4H-SiC, Ir in an interstitial position (Irᵢ), 4H polytype, charge +2, spin 1/2, about Cs symmetry, nucleus: Si with 4 C at 1.86 to 1.88 Å, 4.03 Å from the atom with the most spin | DD-PBE0 on HSE06 geometries (remark: this charge is never the stable one; sensitive to the k-mesh) | net spin on the atom (in its Voronoi cell): 0.038 electrons